Simulation summary

crystal  space group  case  functional  remark  result
AgLa<sub>3</sub>Mg<sub>2</sub>  P4/mmm, No. 123  -  HSEsol  -  density of electronic states g(E) within roughly 0.4 eV on either side of the Fermi level 0.812 states/eV per atom
Co<sub>2</sub>Mn(001)  Cmcm, No. 63  5.8 Å film  r²SCAN  doubtful  workfunction 5.13 eV
ZnTi<sub>2</sub>N MAX phase  -  Au<sub>Ti</sub> center, 1 in 16  r²SCAN+SOC  -  density of electronic states g(E) within roughly 0.4 eV on either side of the Fermi level 0.487 states/eV per atom
Ti<sub>3</sub>ZrN<sub>2</sub>  Amm2, No. 38  -  r²SCAN  -  unit-cell parameter a 3.096 Å; b 7.000 Å; lattice parameter c 7.329 Å